{"formula": "C_P-doped InAlP2 (P-4m2) at 3.12% site fraction, 6.8×10²⁰ C/cm³", "case": "long-range-ordered alloy, regularly spaced neutral dopants, constrained to the pristine r2SCAN cell, no SO coupling", "xc": "LAK on r²SCAN geometries", "remark": "the same calculation in HSE06 missed its lab check", "Drude optical mass parallel to c for the rigid valence bands of the undoped host with the same number of holes [m_e]": 0.775, "m*_opt ⊥ c (rigid-band model of the undoped host at the same hole density) [m_e]": 0.668}
{"formula": "α-Ga2O3 (R-3c) with Si on 1.56% of the Ga sites (6.5×10²⁰ cm⁻³)", "case": "periodic array of neutral dopants, at the undoped r2SCAN lattice, no spin-orbit coupling", "xc": "TASK on r²SCAN geometries", "remark": "the same calculation in HSE06 missed its lab check", "m_opt,∥c (undoped host, RBA, matched electron concentration) [m_e]": 0.401, "conductivity effective mass perpendicular to c (pristine host, rigid-band model, same electron density) [m_e]": 0.382}
{"formula": "R3m InGaZnO4 with B substituted for 6.25% of the Zn atoms (7.7×10²⁰ cm⁻³)", "case": "crystalline, Ga and Zn in distinct layers, ordered neutral dopants, lattice constants fixed at pristine r2SCAN values, dopant site symmetry m, SOC neglected", "xc": "r2SCAN", "remark": "the same calculation in HSE06 missed its lab check; another form is close in energy, and other methods may prefer it", "m_opt,∥c (undoped host, RBA, matched electron concentration) [m_e]": 0.395, "conductivity effective mass perpendicular to c (pristine host, rigid-band model, same electron density) [m_e]": 0.389}
{"formula": "InAlP2 (P-4m2) with Be on 6.25% of the Al sites (6.8×10²⁰ cm⁻³)", "case": "ordered alloy, periodic array of neutral dopants, at the undoped r2SCAN lattice, no spin-orbit coupling", "xc": "TASK on r²SCAN geometries", "remark": "the same calculation in HSE06 missed its lab check", "Drude optical mass parallel to c for the rigid valence bands of the undoped host with the same number of holes [m_e]": 0.723, "m*_opt ⊥ c (rigid-band model of the undoped host at the same hole density) [m_e]": 0.613}
{"formula": "O-substituted AlN (P63mc, N-site dopant fraction 2.78%, dopant concentration 1.3×10²¹ cm⁻³)", "case": "neutral dopants in a periodic supercell, undoped r2SCAN lattice parameters, without SOC", "xc": "LAK on r²SCAN geometries", "remark": "the same calculation in HSE06 missed its lab check", "m_opt,∥c (undoped host, RBA, matched electron concentration) [m_e]": 0.460, "conductivity effective mass perpendicular to c (pristine host, rigid-band model, same electron density) [m_e]": 0.524}
{"formula": "α-Ga2O3 (R-3c) with Ta on 6.25% of the Ga sites (2.6×10²¹ cm⁻³)", "case": "periodic array of neutral dopants, at the undoped r2SCAN lattice, no spin-orbit coupling", "xc": "r2SCAN", "remark": "the same calculation in HSE06 missed its lab check; dopant states pin the Fermi level, so the carrier count is an estimate", "m_opt,∥c (undoped host, RBA, matched electron concentration) [m_e]": 0.403, "conductivity effective mass perpendicular to c (pristine host, rigid-band model, same electron density) [m_e]": 0.385}
{"formula": "GaAlAs2 (P-4m2) with Cd on 12.5% of the Ga sites (1.4×10²¹ cm⁻³)", "case": "ordered alloy, periodic array of neutral dopants, at the undoped r2SCAN lattice, no spin-orbit coupling", "xc": "TASK on r²SCAN geometries", "remark": "the same calculation in HSE06 missed its lab check", "Drude optical mass parallel to c for the rigid valence bands of the undoped host with the same number of holes [m_e]": 0.503, "m*_opt ⊥ c (rigid-band model of the undoped host at the same hole density) [m_e]": 0.503}
{"formula": "GaAlAs2 (P-4m2) with Cd on 3.12% of the Al sites (3.4×10²⁰ cm⁻³)", "case": "ordered alloy, periodic array of neutral dopants, at the undoped r2SCAN lattice, no spin-orbit coupling", "xc": "LAK on r²SCAN geometries", "remark": "the same calculation in HSE06 missed its lab check", "Drude optical mass parallel to c for the rigid valence bands of the undoped host with the same number of holes [m_e]": 0.482, "m*_opt ⊥ c (rigid-band model of the undoped host at the same hole density) [m_e]": 0.484}